Task: estimate the PBE result for Co2NCl in P3m1 (remark: doubtful).
Answer: calculated electronic band gap 0.00 eV